Task: estimate the PBEsol on r2SCAN+rVV10 geometries result for a free-standing (100) film of 3 cation layers cut from polar orthorhombic (Pca21) ZrO2 (polar axis c, bare) (remark: not checked against measurements; the film left that phase as it relaxed, and what it became depends on the search).
Answer: surface excess energy per unit area relative to the parent crystal, averaged over both sides 1.357 J/m^2, relative energy with the bulk monoclinic (P21/c) phase set to zero 778.9 meV per cation and absolute difference in E_vac between the top and bottom surfaces 0.01 eV

Task: estimate the HSE06 on r2SCAN+rVV10 geometries result for a vacuum-separated HfO₂ (001) slab containing 6 cation planes and constructed from the non-centrosymmetric orthorhombic structure (space group Pca2_1) (c is the polar axis, F⁻ adsorption on the positive side and F-for-O substitution on the negative side, each at 2 per 26 Å², sides assigned from the as-cleaved polarization) (remark: not checked against measurements; the film left that phase as it relaxed, and what it became depends on the search).
Answer: surface excess energy per unit area, averaged over the top and bottom surfaces and referenced to the crystal and free HF and H₂O at 0 K -0.261 J/m^2, total energy referenced to the monoclinic (P21/c) bulk crystal and isolated HF and H₂O at T = 0 K 1.4 meV per cation and vacuum-level shift on going from the negatively to the positively polarised face 0.00 eV

Task: estimate the LDA on r2SCAN+rVV10 geometries result for a free-standing (110) slab of tetragonal (P42/nmc) Hf₀.₅Zr₀.₅O₂ with 4 cation layers (indexed with a = 3.6 Å, b = 3.6 Å, c = 5.2 Å, Hf and Zr on alternating planes, each surface with 2 × (2 F in place of one O) per 26 Å²) (remark: not checked against measurements; the film left that phase as it relaxed, and what it became depends on the search).
Answer: surface excess energy per unit area, averaged over the top and bottom surfaces and referenced to the crystal and free HF and H₂O at 0 K -1.642 J/m^2, total energy referenced to the monoclinic (P21/c) bulk crystal and isolated HF and H₂O at T = 0 K -587.4 meV per cation and absolute difference in E_vac between the top and bottom surfaces 0.00 eV